Simulation summary

Q: What does GGA-PBEsol give for a kink on the close-packed B-type step (triangular microfacet) on the (111) surface of Cu in No. 225 (Cu atom with coordination number 6 (cutoff 3.03 Å) on the unreconstructed (13 15 7) vicinal surface, kink spacing 8.8 Å, terrace width 7.3 Å)?
A: The displacement Δz from the ideal bulk site along the outward normal of the vicinal surface is -0.16 angstrom, the mean bond strain with respect to the bulk crystal is -2.8 % and the centre of gravity of the occupied d states referenced to the Fermi energy is -2.33 eV.